Simulation summary

HSE06 ΔSCF on r2SCAN+rVV10 geometries run on (10-10)-oriented GaN whose outermost Ga atoms each carry one NH2 and whose outermost N atoms each carry one H, surface N atom (bonded to 2 H, and to C of the adsorbate; accepting an H bond from N, donating an H bond to N; 0.9 Å above the adsorbate-free surface's top heavy atom) beside reacted CO (turned into CH2NO (with NH2 from the slab, on Ga)), coverage 1.01 × 10¹⁴ cm⁻² (remark: its lab check passed, but had no case like this; other products may be lower) finished: BE(N 1s) relative to E_vac of the surface prior to adsorption (single-line experimental calibration) = 403.73 eV, N 1s chemical shift referenced to the substrate's own N 1s line = 2.55 eV